Calculated properties

[r2SCAN on r2SCAN+rVV10 geometries] bare (010) β-Ga2O3, surface Ga atom (bonded to 3 O, and to C of the adsorbate; 0.2 Å below the adsorbate-free surface's top heavy atom) beside reacted hexafluorobutadiene (split into F (on Ga) and C4F5 (on Ga and O)), coverage 0.73 × 10¹⁴ cm⁻² (remark: the surface is metastable, as it has a lower form; other products may be lower): Bader charge of Ga (ground state) = 1.68 e, Bader charge of Ga (with the core hole, counting its charge) = 2.00 e